Simulation summary

Formula, System, Method, Remark, kB T² d ln k_des/dT for molecular desorption at 250 °C [eV], "log10 A (s⁻¹), molecular desorption, 250 °C", log10(k_des/s⁻¹) for molecular desorption at 150 °C, log10(k_des/s⁻¹) for molecular desorption at 250 °C, log10(k_des/s⁻¹) for molecular desorption at 350 °C
"methylated amorphous SiO2 (a model of SiOCH), with 2.8 Si-CH3 and 1.4 OH per nm²", "(tert-butylimido)tris(dimethylamido)tantalum adsorbed on a full inhibitor layer of (dimethylamino)trimethylsilane (bound by SiMe3(NMe2) + H* → SiC3H9* + C2H7N; 0.7 per nm²), 1.45 nm² cell", transition-state theory on r²SCAN+rVV10, not checked against measurements; one patch of a glass that a learned potential made; the slab may have a lower form; with estimated vibrations, 0.82, 19.8, 10.0, 11.9, 13.1
a-Si3N4 surface bearing 4.3 NH2 groups and 4.3 NH groups per nm², "tricarbonyl(1,3-cyclohexadiene)ruthenium adsorbed on a full inhibitor layer of butanal (bound by butanal → C4H8O*; 0.9 per nm²), A = 1.16 nm² per cell", transition-state theory on r²SCAN+rVV10, not checked against measurements; one patch of a glass that a learned potential made; the slab has a lower form; with estimated vibrations, 0.70, 18.1, 9.7, 11.3, 12.4
clean W(110), "Mo(CO)6 adsorbed on a full inhibitor layer of butyl(dimethylamino)dimethylsilane (bound by SiMe2(nBu)(NMe2) → SiC8H20N* + ½ H2; 2.0 per nm²), less one molecule per cell,, A = 1.48 nm² per cell", transition-state theory on r²SCAN+rVV10, not checked against measurements; its electronic state is in doubt; with estimated vibrations, 0.49, 16.4, 10.6, 11.7, 12.5